Computed values

r2SCAN+rVV10 run on rhombohedral LiRhO2(0001) on a corundum-type Mg4Nb2O9(0001) substrate finished: ideal work of separation (W_sep) = 2.04 J m⁻², d_min (film–substrate) = 1.97 angstrom, interface dipole potential step ΔV = -1.11 eV
r2SCAN+rVV10 run on rhombohedral RbSmS2(10-14) on an orthorhombic Zn2SnO4(001) [spinel (100)] substrate finished: ideal work of separation (W_sep) = 1.24 J m⁻², d_min (film–substrate) = 2.21 angstrom, interface dipole potential step ΔV = -0.385 eV
r2SCAN+rVV10 run on rhombohedral GaF3(10-14) on a cubic SrTiO3(110) substrate finished: ideal work of separation (W_sep) = 2.04 J m⁻², d_min (film–substrate) = 1.79 angstrom, interface dipole potential step ΔV = 2.92 eV
r2SCAN+rVV10 run on F-43m ZnS(111)A on R-3m YOF(0001) finished: ideal work of separation (W_sep) = 0.689 J m⁻², d_min (film–substrate) = 2.16 angstrom, interface dipole potential step ΔV = 0.554 eV
r2SCAN+rVV10 run on cubic BaS(100) on an orthorhombic GeAsSe(001) substrate finished: ideal work of separation (W_sep) = 0.346 J m⁻², d_min (film–substrate) = 3.29 angstrom, interface dipole potential step ΔV = -0.528 eV
r2SCAN+rVV10 run on P-31m SrSb2O6(11-20) on P63/mmc MoS2(0001) finished: ideal work of separation (W_sep) = 0.337 J m⁻², d_min (film–substrate) = 2.86 angstrom, interface dipole potential step ΔV = 0.283 eV
r2SCAN+rVV10 run on hexagonal NbN(10-10) on an α-MoB(001) substrate finished: ideal work of separation (W_sep) = 2.56 J m⁻², d_min (film–substrate) = 1.47 angstrom, work function of NbN minus that of MoB = 0.872 eV
r2SCAN+rVV10 run on MAX-phase Ti2AlN(0001) on a rock-salt MgO(100) substrate (remark: this method failed a lab check: work of separation) finished: ideal work of separation (W_sep) = 0.829 J m⁻²